Simulation summary

r2SCAN+rVV10 gives monoclinic Y₆BiAs₅ (space group C2/m) a bulk modulus B_0 of 78 GPa.

r2SCAN+rVV10 gives C20H20Cl4I2N4 (space group P-1) a bulk modulus B_0 of 13 GPa.

DFT-r2SCAN gives monoclinic Er₄Ni₂InGe₄ (space group C2/m) a bulk modulus B_0 of 100 GPa.

DFT-r2SCAN gives monoclinic AgAs₃O₈ (space group C2/m) a bulk modulus B_0 of 47 GPa.

DFT-r2SCAN gives L12 TmPt₃ a bulk modulus B_0 of 199 GPa.

DFT-r2SCAN predicts that monoclinic Zn₂Ge₂As₃P (space group C2) has a bulk modulus B_0 of 73 GPa.

DFT-r2SCAN gives orthorhombic Mg₃Ir₂Cu (space group Cmmm) a bulk modulus B_0 of 128 GPa.

DFT-r2SCAN predicts that tetragonal Ag₄Zn₃ (space group I4/mmm) has a bulk modulus B_0 of 104 GPa.

r2SCAN+rVV10 gives monoclinic sodium gallium amide (space group P2₁/c) a bulk modulus B_0 of 12 GPa.

DFT-r2SCAN predicts that Sr3Pd4Al7 (space group C2/m) has a bulk modulus B_0 of 62 GPa.

DFT-r2SCAN gives monoclinic TiV₂C₃ (space group C2/m) a bulk modulus B_0 of 302 GPa.

DFT-r2SCAN gives BaAuIn2Si (space group I4mm) a bulk modulus B_0 of 59 GPa.

DFT-r2SCAN predicts that rhombohedral Ba₄In₃ (space group R-3) has a bulk modulus B_0 of 22 GPa.

DFT-r2SCAN gives tetragonal ScMg (space group P4/nmm) a bulk modulus B_0 of 48 GPa.

DFT-r2SCAN gives tetragonal Ca₂Rh₄AuSb₃ (space group P-4m2) a bulk modulus B_0 of 112 GPa.

DFT-r2SCAN predicts that monoclinic La₂Te₄O₁₁ (space group C2/c) has a bulk modulus B_0 of 49 GPa.

Experiment gives Na3OBr (Pm-3m) a bulk modulus of 58.6 GPa (cubic). DFT-r2SCAN gives cubic antiperovskite trisodium oxybromide a bulk modulus B_0 of 36 GPa.

DFT-r2SCAN predicts that La2Rh4Sn3As (space group P-4m2) has a bulk modulus B_0 of 122 GPa.

r2SCAN+rVV10 predicts that SbBO3 (space group Cc) has a bulk modulus B_0 of 35 GPa.

r2SCAN+rVV10 gives hexagonal Ni₂AsTe₂ (space group P6₃/mmc) a bulk modulus B_0 of 42 GPa.

DFT-r2SCAN gives orthorhombic Lu₃AlO₆ (space group Cmc2₁) a bulk modulus B_0 of 166 GPa.

DFT-r2SCAN gives tetragonal Pt₃AuZn₄ (space group P4/mmm) a bulk modulus B_0 of 175 GPa.

DFT-r2SCAN predicts that La3MgZn4 (space group R-3m) has a bulk modulus B_0 of 49 GPa.

r2SCAN+U predicts that monoclinic SrNi₂O₄ (space group P2₁/m) has a bulk modulus B_0 of 129 GPa.